Simulation summary

Compound; Symmetry; System; Theory; Workfunction [eV]
YNi4As2; P42/mnm; (001) surface, 5.6 Å film; LDA; 4.37
Sc2ZrIn; I4/mmm; (100) surface, 10.9 Å film; r2SCAN; 3.47
FeNbP(010); Pnma; 5.3-Å-thick slab; PBEsol; 4.47
W3Ta(010); Immm; 9.0-Å-thick slab; HSE06; 4.79
YAuIn; P-62m; (10-10) surface, 6.6 Å film; r²SCAN+SOC; 3.46
L12 Tl3Yb(111); -; 5.4-Å-thick slab; HSE06; 3.52
CaCo4Sn6; -; (001) film, about 9 Å thick (on the ordered crystal's own axes); PBEsol; 4.61
CuHfSi2; -; slab model of the (100) surface, ~7 Å thick, outermost Cu replaced by Ni; LDA; 4.33
Zn4Sc5La(110); P4/mmm; 7.0-Å-thick slab; PBEsol; 3.64
NiZr2AsP(11-20); P6_3/mmc; 7.6-Å-thick slab; PBEsol; 4.06
Ga3Pt2Sc3(10-10); P-62m; 18.3-Å-thick slab; LDA; 3.99
CoMgAs(010); Pnma; 3.9-Å-thick slab; LDA; 4.11